Simulation summary

## strontium nitride fluoride (Sr2NF) [No. 227]
DFT (r2SCAN) results
phonon contribution to the Helmholtz free energy (T = 50 K): 36 meV/atom
phonon contribution to the Helmholtz free energy (T = 100 K): 33 meV/atom
phonon contribution to the Helmholtz free energy (T = 200 K): 16 meV/atom
phonon contribution to the Helmholtz free energy (T = 298 K): -12 meV/atom
phonon contribution to the Helmholtz free energy (T = 600 K): -137 meV/atom
phonon contribution to the Helmholtz free energy (T = 1000 K): -363 meV/atom

## MgFeGeO4 [No. 74]
r2SCAN+U results
remark: without LO-TO splitting
ω_max(Γ): 749 cm⁻¹

## BiGeF7 [No. 4], at 300 K
DFT (r2SCAN) results
third-order anharmonic force in classically sampled thermal configurations as a percent of the harmonic force: 17
100 × τ_4ph⁻¹/τ_total⁻¹ for heat-carrying modes: 21
off-diagonal contribution to lattice thermal conductivity in percent: 29

## RbAuS [No. 63]
r2SCAN+rVV10 results
heat capacity per unit mass at constant volume and 298 K: 0.226 J/g·K

## AlVAsO6 [No. 102], at 600 K
r2SCAN+U results
intragranular κ_lat along the a axis (grain size 100 nm): 7.2 W/(m K)
b-axis lattice thermal conductivity of a single 100 nm grain: 7.2 W/(m K)
intragrain lattice thermal conductivity along c for a grain size of 100 nm: 8.0 W/(m K)

## CsRb2PdF5 [No. 127]
DFT (r2SCAN) results
remark: without LO-TO splitting
ω_max(Γ): 536 cm⁻¹

## Sr4MgRe2O12 [No. 166], holes
HSE06 with spin–orbit coupling results
Seebeck coefficient S at T = 600 K and doping concentration 1e+18 cm⁻³: 821 μV/K
Seebeck coefficient S at T = 600 K and doping concentration 1e+19 cm⁻³: 623 μV/K
Seebeck coefficient S at T = 600 K and doping concentration 1e+20 cm⁻³: 425 μV/K
Seebeck coefficient S at T = 600 K and doping concentration 1e+21 cm⁻³: 227 μV/K

## CaZrSi2O7 [C2]
DFT (r2SCAN) results
minimum Si–O interatomic distance: 1.61 Å
minimum Zr–O interatomic distance: 2.08 Å
minimum Ca–O interatomic distance: 2.28 Å